DFT results

- TiNiGe half-Heusler: PBE (remark: without LO-TO splitting) highest optical phonon frequency at Γ 274 cm⁻¹
- Cd2ZnSe3 (I-4m2, tetragonal): Stillinger-Weber (force field) V/N 25.9 Å³ per atom
- Pb2SnHfS6 (Amm2, orthorhombic), at the lattice parameters of Pb2SnTiS6: r2SCAN electron band mass 0.88 m₀
- BiTaSe4 (Cm, monoclinic), ε_biax = +2% in the (100) plane: PBE+D3(BJ) longest center-to-vertex distance in the Se coordination polyhedron 2.971 angstrom, out-of-plane strain normal to (100) -1.302 %